PBE run on Sr2HfTiO6(100) slab (No. 87), 11.3 Å film finished: ionisation energy = 6.10 eV
PBE run on CdZnSe2(010) slab (No. 8), 4.1 Å film finished: ionisation energy = 5.90 eV
r2SCAN run on MoSSe (P63mc), sheet, 2 layers (remark: doubtful) finished: ionisation energy = 6.04 eV
PBEsol run on orthorhombic tridymite (silica) (No. 20), (110) slab, 8.7 Å film finished: ionisation energy = 8.28 eV; vs experimental value: SiO2 (amorphous): ionisation energy = 9.4 eV
AM05 run on GaAlSb2 (R3m), (11-20) surface, 8.7 Å film finished: ionisation energy = 4.66 eV
RPBE run on ScInO3(0001) slab (No. 148), 18.9 Å film finished: ionisation energy = 5.96 eV
PBE run on Al3PN2(110) slab (No. 36), 10.1 Å film finished: ionisation energy = 5.62 eV
LDA run on Na2S (Pnma), (010) surface, 4.3 Å film finished: ionisation energy = 3.45 eV